DFT results

Within DFT-r2SCAN, tungsten aluminum oxide (WAlO4) (Cmmm) (+2.4% isotropic strain within the (010) plane) is found to have a first-shell Al bond distance (max.) of 1.953 Å and an ε_⊥ (normal to the (010) plane) of -1.316 %.